DFT results

hexagonal La4MnOSe6 (P6_3mc, No. 186) by r²SCAN => net moment 0.00 μB per atom
cubic Mn6ZnGaN2 (Fm-3m, No. 225) by r²SCAN => net moment 0.00 μB per atom
Mn2NbS6 (C2/m) by r2SCAN+rVV10 => net moment 0.58 μB per atom
Ba4FeRuO8 (Cmmm) by r2SCAN+U => net moment 0.00 μB per atom
cubic MgMo2O4 (Fd-3m, No. 227) by r2SCAN+U => net moment 0.00 μB per atom
orthorhombic Bi3SnO7 (C222_1, No. 20) by r²SCAN => net moment 0.00 μB per atom
tetragonal Ba2LaCu2NbO8 (I4/mcm, No. 140) by r²SCAN => net moment 0.00 μB per atom
monoclinic FeAu3O6 (C2/m, No. 12) by r2SCAN+U => net moment 0.00 μB per atom
rhombohedral Ag6AlF12 (R-3, No. 148) by r²SCAN => net moment 0.16 μB per atom
tetragonal La3Cr2N6 (I4/mmm, No. 139) by r²SCAN => net moment 0.00 μB per atom
trigonal Ag2MnF6 (P-3, No. 147) by r2SCAN+U => net moment 0.33 μB per atom
monoclinic Ag3CoF6 (P2_1/c, No. 14) by r2SCAN+U => net moment 0.00 μB per atom